Computed values

Within r2SCAN, VSnO4 (Cmmm) is found to have an average volume per atom of 10.9 Å³ per atom.

Within PBEsol, Cs2SrCdCl6 (Fm-3m) (-0.8% biaxial strain in the (110) plane) is found to have an average volume per atom of 31.2 Å³ per atom.

Ca2LiNSe (P4/mmm, #123) was studied in r2SCAN+D3(BJ)-ATM (remark: doubtful), where its static k value equals 19.3.

Within MS-B86bl, BiLaO4 (I41/a, #88) is found to have an average volume per atom of 15.4 Å³ per atom.

CuV2S4 (Imm2, #44) (under an applied pressure of 5 GPa) was studied in MACE-MPA-0 (machine-learned potential) (remark: without LO-TO splitting), where its highest-frequency Γ mode without LO–TO splitting equals 478 cm^-1.

Within r2SCAN, HgZnTe2 (P-4m2) (+1.5% biaxial strain in the (001) plane) is found to have a mean phonon thermal conductivity κ_ph at a temperature of 300 K of 1.878 W/(m K), a phonon thermal conductivity perpendicular to the c-axis at room temperature of 2.164 W/(m K), a c-axis component of the lattice thermal conductivity tensor at room temperature of 1.306 W/(m K) and a direction-averaged lattice contribution to the thermal conductivity at room temperature with every element isotopically pure of 1.894 W/(m K).

Within MS-B86bl, barium monosilicide (BaSi) (Cmcm, #63) is found to have a computed electronic band gap of 0.00 eV.

Ca4BiTe2Br (I4/mmm) (at 1.5 GPa) was studied in LDA, where its computed electronic band gap equals 0.63 eV.